1. triclinic C4H8N2O2S in P-1: rVV10 (remark: doubtful) m_e* 3.49 m_0
2. monoclinic Ga3SbSe2Te4 in Pm: rev-vdW-DF2 (remark: doubtful) m_e* 0.31 m_0
3. Au3NbSe3Te in R3m: DFT-LDA m_e* 0.21 m_0
4. SnGeO4 in Cmmm, +2.4% biaxial strain in the (100) plane, other dimensions held: TPSS m_e* 0.14 m_0